TM gives a (1 1 0)-oriented Ti3S surface in No. 63 (9.4 Å film) a DOS near EF (about ±0.2 eV) of 0.822 states/eV per atom.
HSE06 gives Si3C2Ge in No. 8 a DOS near EF (about ±0.2 eV) of 0.130 states/eV per atom.
N12 predicts that Pd4Pt5Ru in No. 123 has a DOS near EF (about ±0.2 eV) of 1.663 states/eV per atom.
PBEsol gives a (1 1 0)-oriented Al2CuPtRu2 surface in No. 123 (4.3 Å film) (remark: doubtful) a DOS near EF (about ±0.2 eV) of 0.788 states/eV per atom.
TASK predicts that a (1 0 0)-oriented CuPd2Fe surface in No. 139 (9.7 Å film) has a DOS near EF (about ±0.2 eV) of 0.510 states/eV per atom, a spin polarization near EF of -64.33 % and a max. atomic spin moment ms of 3.650 Bohr magnetons.
PBEsol predicts that GaPd2Sc in No. 194 has a DOS near EF (about ±0.2 eV) of 0.629 states/eV per atom.
HSE06 gives a (110) surface slab of PdPtZrSc (about 9 Å thick, with Ag for the outermost Pd) a DOS near EF (about ±0.2 eV) of 0.668 states/eV per atom.
r²SCAN predicts that a (10-10)-oriented Cu2Pt surface in No. 164 (11.6 Å film) has a DOS near EF (about ±0.2 eV) of 0.466 states/eV per atom.
PBEsol predicts that the (10-10) surface of Mn2Rh3Sb in P-3m1 (11.3 Å film) has a DOS near EF (about ±0.2 eV) of 0.470 states/eV per atom, a spin polarization near EF of 32.40 % and a max. atomic spin moment ms of 4.034 Bohr magnetons.
HSE06 predicts that a (1 0 0)-oriented IrLaSbO surface in No. 129 (8.4 Å film) has a DOS near EF (about ±0.2 eV) of 0.175 states/eV per atom.
PBEsol gives Pb2U in No. 65 a DOS near EF (about ±0.2 eV) of 2.192 states/eV per atom, a spin polarization near EF of 69.44 % and a max. atomic spin moment ms of 2.393 Bohr magnetons.
HSE06 gives a (10-10)-oriented YBa2S3 surface in No. 164 (14.4 Å film) a DOS near EF (about ±0.2 eV) of 0.226 states/eV per atom.
PBEsol gives NiPt2Si4 in No. 166 a DOS near EF (about ±0.2 eV) of 0.344 states/eV per atom.
LDA gives a (0001)-oriented In2Hf6N surface in No. 164 (5.1 Å film) a DOS near EF (about ±0.2 eV) of 1.053 states/eV per atom.
HSE06 gives Al2Ga2YLa in No. 164 a DOS near EF (about ±0.2 eV) of 0.402 states/eV per atom.
LDA predicts that a (1 1 0)-oriented ZnRh2Ge surface in No. 123 (8.5 Å film) (remark: doubtful) has a DOS near EF (about ±0.2 eV) of 0.444 states/eV per atom.
MVS predicts that a (0 0 1)-oriented IrHf2 surface in No. 139 (20.8 Å film) has a DOS near EF (about ±0.2 eV) of 0.540 states/eV per atom.
PBEsol gives Th2Ge in No. 140 a DOS near EF (about ±0.2 eV) of 0.731 states/eV per atom.
r²SCAN gives TaScN2 in No. 194 a DOS near EF (about ±0.2 eV) of 0.016 states/eV per atom.
LDA predicts that a (11-20)-oriented AlGaSc4N2 surface in No. 187 (8.0 Å film) has a DOS near EF (about ±0.2 eV) of 0.680 states/eV per atom.
vdW-DF-C09 gives a (1 1 0)-oriented Al5Cu4Rh surface in No. 83 (18.6 Å film) a DOS near EF (about ±0.2 eV) of 0.275 states/eV per atom.
PBEsol gives a (1 0 0)-oriented In3Ru surface in No. 62 (3.6 Å film) (remark: doubtful) a DOS near EF (about ±0.2 eV) of 0.453 states/eV per atom.
HISS+SOC predicts that a (100) surface slab of ZnCaBa (about 14 Å thick (on the ordered crystal's own axes), with Mg for the outermost Ca) has a DOS near EF (about ±0.2 eV) of 0.830 states/eV per atom.
r²SCAN gives a (0 0 1)-oriented InPtSr surface in No. 198 (3.5 Å film) a DOS near EF (about ±0.2 eV) of 0.907 states/eV per atom.
LDA predicts that the (100) surface of UAsS in I4/mmm (7.6 Å film) has a DOS near EF (about ±0.2 eV) of 1.972 states/eV per atom, a spin polarization near EF of 84.11 % and a max. atomic spin moment ms of 1.640 Bohr magnetons.
PBEsol gives Ga2PtZr2 in No. 127 a DOS near EF (about ±0.2 eV) of 0.372 states/eV per atom, a Voigt–Reuss–Hill shear modulus of 79.41 GPa, a Hill Young's modulus EH of 203.3 GPa, a C11 of 232.2 GPa, a C12 of 153.9 GPa and a C13 of 98.84 GPa.
BEEF-vdW gives Ga3ZnY4 in No. 44 a DOS near EF (about ±0.2 eV) of 0.948 states/eV per atom.
r²SCAN+SOC predicts that the (11-20) surface of BaLaZn2Si2 in P-3m1 (6.4 Å film) (remark: doubtful) has a DOS near EF (about ±0.2 eV) of 0.517 states/eV per atom.
r²SCAN-L gives a (0 0 1)-oriented Pd4CaP2 surface in No. 136 (9.2 Å film) a DOS near EF (about ±0.2 eV) of 0.591 states/eV per atom.
r²SCAN+rVV10 gives a (1 1 0)-oriented Pd2Mo surface in No. 63 (8.3 Å film) a DOS near EF (about ±0.2 eV) of 0.958 states/eV per atom.
LDA predicts that a (0 0 1)-oriented NiPt6Mn2 surface in No. 69 (11.6 Å film) (remark: not the ground state) has a DOS near EF (about ±0.2 eV) of 1.087 states/eV per atom, a spin polarization near EF of 38.82 % and a max. atomic spin moment ms of 3.618 Bohr magnetons.
r²SCAN+D3(BJ)+SOC predicts that a (1 1 0)-oriented Cu2Au3 surface in No. 139 (8.0 Å film) has a DOS near EF (about ±0.2 eV) of 0.297 states/eV per atom.